Calculated properties

PBE0-1/3 gives trigonal InAl4BAs6 (No. 156) a theoretical widest gap near the Fermi level of 1.448 eV and a theoretical gap between filled and empty levels of 1.448 eV.

rev-vdW-DF2 predicts that a neutral lithium interstitial in monoclinic Al3P2As (No. 6) (48-atom cell) has a theoretical widest gap near the Fermi level of 1.270 eV and a theoretical gap between filled and empty levels of 0.000 eV.

PBE0 predicts that tetragonal Hg3STe2 (No. 119) has a theoretical widest gap near the Fermi level of 0.859 eV and a theoretical gap between filled and empty levels of 0.859 eV.

TASK predicts that neutral antisite antimony on the scandium sublattice in monoclinic K2ScSbTe4 (No. 10) (32-atom cell) has a theoretical widest gap near the Fermi level of 1.875 eV and a theoretical gap between filled and empty levels of 1.875 eV.

HSE06 hybrid DFT gives germanium-site molybdenum in stannite Cu2HgGeS4 (No. 121) (1 in 5) (remark: doubtful) a theoretical widest gap near the Fermi level of 0.798 eV. Experimentally, undoped Cu2HgGeS4 (high-temperature orthorhombic, Pmn21) has a band gap of 1.6 eV.

WC gives a neutral Sc-on-Ga antisite (site 1 of 4) in ScGa4AlN6 (P3m1) (36-atom cell) a theoretical widest gap near the Fermi level of 2.538 eV and a theoretical gap between filled and empty levels of 2.538 eV.

HSE06 hybrid DFT gives Zr2Pt2GaBi (I-42d) a theoretical widest gap near the Fermi level of 1.285 eV and a theoretical gap between filled and empty levels of 1.285 eV.

HSE06 hybrid DFT gives orthorhombic Cs8LiNi11S16 (No. 38) a theoretical widest gap near the Fermi level of 1.807 eV and a theoretical gap between filled and empty levels of 0.000 eV.